Computed values

An O atom (bonded to 1 In, 1 Ga and 2 Zn; 2.91 Å from the defect) at an O vacancy holding one H (charge +1; as H on metal; the missing O was bonded to 1 Ga and 2 Zn; nearest metals Ga at 1.8 Å, Zn at 1.9 Å, Zn at 2.3 Å, Zn at 2.6 Å and Ga at 3.3 Å) in amorphous oxide with a metal composition of In:Ga:Zn = 1:3:6 was studied in LAK on r²SCAN geometries (remark: such values missed their lab check; a learned potential made the glass; the sign means little, as η is near 1), where its quadrupole coupling C_Q of ¹⁷O equals -2.05 MHz.

An O atom (bonded to 3 In at 2.12 to 2.21 Å) in amorphous-phase In2O3 (quenched sample no. 2, free of defects) was studied in HSE06 on r²SCAN geometries (remark: such values missed their lab check; a learned potential made the glass), where its quadrupole coupling C_Q of ¹⁷O equals -3.22 MHz.

Within DFT (r2SCAN), an O atom (bonded to 2 Ga and 1 Zn; 2.43 Å from the defect) at interstitial H (charge -1; as H on metal; nearest metals In at 1.9 Å, In at 2.0 Å, Ga at 2.7 Å, Ga at 2.8 Å and Zn at 3.0 Å) in a-InGaZnO4 (cooling rate 3 K/ps) (remark: such values missed their lab check; a learned potential made the glass; usually not the lowest form at this charge) is found to have a quadrupole coupling C_Q of ¹⁷O of 4.08 MHz and a field-gradient asymmetry η of 0.45.

Within LAK on r²SCAN geometries, an O atom (bonded to 3 In and 1 Zn; 3.90 Å from the defect) at interstitial H (charge -1; as a hydroxyl; nearest metals In at 2.4 Å, In at 2.6 Å, Zn at 2.6 Å, In at 2.6 Å and In at 3.3 Å) in amorphous oxide with a metal composition of In:Ga:Zn = 2:1:1 (remark: such values missed their lab check; a learned potential made the glass; it may ionize in a larger cell; metals trap two of the electrons, and in HSE06 such forms are almost never as stable as charge +1) is found to have a quadrupole coupling C_Q of ¹⁷O of -1.66 MHz.

Within DFT (r2SCAN), an O atom (bonded to 2 In and 1 Ga; 3.68 Å from the defect) at interstitial H (charge +1; as a hydroxyl; nearest metals Ga at 2.4 Å, Ga at 2.6 Å, In at 2.6 Å, Ga at 2.8 Å and Ga at 2.9 Å) in amorphous oxide with a metal composition of In:Ga:Zn = 1:4:1 (remark: such values missed their lab check; a learned potential made the glass; includes a lasting rearrangement of the glass) is found to have a quadrupole coupling C_Q of ¹⁷O of 4.95 MHz and a field-gradient asymmetry η of 0.58.

An O atom (bonded to 1 In, 1 Ga and 1 Zn at 1.83 to 2.10 Å) in amorphous In-Ga-Zn oxide (In:Ga:Zn = 2:2:1) (defect-free, quenched sample 8) was studied in DFT (r2SCAN) (remark: such values missed their lab check; a learned potential made the glass), where its quadrupole coupling C_Q of ¹⁷O equals 4.15 MHz and its field-gradient asymmetry η equals 0.23.

An O atom (bonded to 1 In and 2 Ga; to 2 In and 2 Ga without the defect; 2.76 Å from the defect) at an O vacancy holding one H (charge -1; as H on metal; the missing O was bonded to 2 In and 1 Ga; nearest metals Ga at 1.7 Å, In at 2.3 Å, In at 2.4 Å, Ga at 3.1 Å and In at 3.2 Å) in amorphous InGaO_x (In/Ga = 1/1) was studied in LAK on r²SCAN geometries (remark: such values missed their lab check; a learned potential made the glass; metals trap two of the electrons, and in HSE06 such forms are almost never as stable as charge +1), where its quadrupole coupling C_Q of ¹⁷O equals 4.73 MHz.

Within HSE06 on r²SCAN geometries, an O atom (bonded to 3 In; 3.50 Å from the defect) at an O vacancy (charge 0; the missing O was bonded to 2 In and 1 Ga; nearest metals In at 1.6 Å, In at 1.8 Å, Ga at 2.8 Å, In at 3.2 Å and In at 3.9 Å) in amorphous oxide with a metal composition of In:Ga:Zn = 4:1:1 (remark: such values missed their lab check; a learned potential made the glass; includes a lasting rearrangement of the glass) is found to have a quadrupole coupling C_Q of ¹⁷O of 5.93 MHz.

Within LAK on r²SCAN geometries, an O atom (bonded to 3 In and 1 Zn at 2.15 to 2.17 Å) in amorphous InZnO_x (In/Zn = 1/3) (quenched sample no. 4, free of defects) (remark: such values missed their lab check; a learned potential made the glass) is found to have a quadrupole coupling C_Q of ¹⁷O of 1.71 MHz.

Within LAK on r²SCAN geometries, an O atom (bonded to 2 In, 1 Ga and 1 Zn; to 1 In, 1 Ga and 1 Zn without the defect; 3.07 Å from the defect) at interstitial H (charge -1; as a hydroxyl; nearest metals Zn at 2.6 Å, Ga at 2.6 Å, In at 2.8 Å, Ga at 2.9 Å and Zn at 3.3 Å) in amorphous oxide with a metal composition of In:Ga:Zn = 3:2:1 (remark: such values missed their lab check; a learned potential made the glass; metals trap two of the electrons, and in HSE06 such forms are almost never as stable as charge +1; includes a lasting rearrangement of the glass) is found to have a quadrupole coupling C_Q of ¹⁷O of 3.03 MHz.

Within DFT (r2SCAN), an O atom (bonded to 1 In and 2 Ga; 3.32 Å from the defect) at interstitial H (charge -1; as H on metal; nearest metals Ga at 1.6 Å, Zn at 2.0 Å, Ga at 2.6 Å, Ga at 2.9 Å and Ga at 3.0 Å) in amorphous oxide with a metal composition of In:Ga:Zn = 1:3:2 (remark: such values missed their lab check; a learned potential made the glass; usually not the lowest form at this charge) is found to have a quadrupole coupling C_Q of ¹⁷O of 5.06 MHz and a field-gradient asymmetry η of 0.27.

An O atom (bonded to 4 In; 3.55 Å from the defect) at interstitial H (charge +1; as a hydroxyl; nearest metals In at 2.6 Å, In at 2.6 Å, In at 2.9 Å, In at 3.2 Å and Ga at 3.4 Å) in amorphous In-Ga oxide (In:Ga = 2:1) was studied in HSE06 on r²SCAN geometries (remark: such values missed their lab check; a learned potential made the glass), where its quadrupole coupling C_Q of ¹⁷O equals -2.30 MHz.

Within DFT (r2SCAN), an O atom (bonded to 2 In and 2 Zn; 2.82 Å from the defect) at an O vacancy holding one H (charge +1; as H on metal; the missing O was bonded to 2 In and 1 Zn; nearest metals Zn at 1.8 Å, In at 2.0 Å, In at 2.3 Å, In at 3.3 Å and Zn at 3.5 Å) in amorphous In-Ga-Zn oxide (In:Ga:Zn = 2:1:3) (remark: such values missed their lab check; a learned potential made the glass) is found to have a quadrupole coupling C_Q of ¹⁷O of -1.96 MHz and a field-gradient asymmetry η of 0.50.

Within DFT (r2SCAN), an O atom (bonded to 1 In and 2 Zn; 3.21 Å from the defect) at an O vacancy (charge 0; the missing O was bonded to 2 In and 1 Zn; nearest metals In at 1.7 Å, Zn at 2.0 Å, In at 2.2 Å, In at 3.1 Å and Zn at 3.8 Å) in amorphous InZnO_x (In/Zn = 1/1) (remark: such values missed their lab check; a learned potential made the glass) is found to have a quadrupole coupling C_Q of ¹⁷O of 4.38 MHz and a field-gradient asymmetry η of 0.31.

An O atom (bonded to 4 Zn at 1.85 to 2.02 Å) in amorphous GaZnO_x (Ga/Zn = 1/2) (quenched sample no. 1, free of defects) was studied in HSE06 on r²SCAN geometries (remark: such values missed their lab check; a learned potential made the glass), where its quadrupole coupling C_Q of ¹⁷O equals 2.15 MHz.

Within HSE06 on r²SCAN geometries, an O atom (bonded to 3 In and 1 Zn at 1.93 to 2.26 Å) in amorphous oxide with a metal composition of In:Ga:Zn = 5:1:3 (quenched sample no. 4, free of defects) (remark: such values missed their lab check; a learned potential made the glass) is found to have a quadrupole coupling C_Q of ¹⁷O of 2.61 MHz.

An O atom (bonded to 4 In at 2.06 to 2.20 Å) in amorphous In-Ga oxide (In:Ga = 3:1) (defect-free, quenched sample 1) was studied in HSE06 on r²SCAN geometries (remark: such values missed their lab check; a learned potential made the glass; the sign means little, as η is near 1), where its quadrupole coupling C_Q of ¹⁷O equals 1.29 MHz.

Within DFT (r2SCAN), an O atom (bonded to 1 In and 4 Zn; to 1 In and 3 Zn without the defect; 3.11 Å from the defect) at interstitial H (charge -1; as a hydroxyl; nearest metals Zn at 2.2 Å, In at 2.5 Å, In at 2.7 Å, Ga at 3.3 Å and Ga at 3.3 Å) in amorphous oxide with a metal composition of In:Ga:Zn = 3:1:2 (remark: such values missed their lab check; a learned potential made the glass; the structure isn't a minimum in HSE06; it may ionize in a larger cell; metals trap two of the electrons, and in HSE06 such forms are almost never as stable as charge +1; includes a lasting rearrangement of the glass) is found to have a quadrupole coupling C_Q of ¹⁷O of 0.88 MHz and a field-gradient asymmetry η of 0.14.

Within DFT (r2SCAN), an O atom (bonded to 2 In and 2 Zn at 1.99 to 2.24 Å) in amorphous InZnO_x (In/Zn = 1/2) (quenched sample no. 2, free of defects) (remark: such values missed their lab check; a learned potential made the glass) is found to have a quadrupole coupling C_Q of ¹⁷O of 2.44 MHz and a field-gradient asymmetry η of 0.51.

Within DFT (r2SCAN), an O atom (bonded to 3 Ga; 2.83 Å from the defect) (the lower in coupling of 2 such) at an O vacancy holding one H (charge +1; as H on metal; the missing O was bonded to 3 Ga; nearest metals Ga at 1.8 Å, Ga at 2.0 Å, Ga at 2.9 Å, Ga at 3.0 Å and Ga at 3.4 Å) in amorphous Ga2O3 (remark: such values missed their lab check; a learned potential made the glass) is found to have a quadrupole coupling C_Q of ¹⁷O of 5.22 MHz and a field-gradient asymmetry η of 0.51.

An O atom (of a hydroxyl; neighbours Ga at 1.89 Å (which has 4 O), In at 2.31 Å (6 O); H at 1.003 Å; 1.0 Å from the defect) at interstitial H (charge -1; as a hydroxyl; nearest metals Ga at 2.3 Å, In at 2.5 Å, Ga at 2.6 Å, In at 2.8 Å and Ga at 2.9 Å) in amorphous oxide with a metal composition of In:Ga:Zn = 1:2:1 was studied in DFT (r2SCAN) (remark: such values missed their lab check; a learned potential made the glass; it may ionize in a larger cell; metals trap two of the electrons, and in HSE06 such forms are almost never as stable as charge +1; includes a lasting rearrangement of the glass), where its quadrupole coupling C_Q of ¹⁷O equals 5.96 MHz and its field-gradient asymmetry η equals 0.37.